| Compound | Space group | Method | Result |
|---|---|---|---|
| CaZrSb | P4/nmm, No. 129 | rMS-RPBEl | DOS near EF (about ±0.2 eV) 0.327 states/eV per atom |
| IrNi | P4/mmm, No. 123 | DFT-HSE06 | DOS near EF (about ±0.2 eV) 0.724 states/eV per atom; mean Fermi speed 5.368 10⁵ m/s |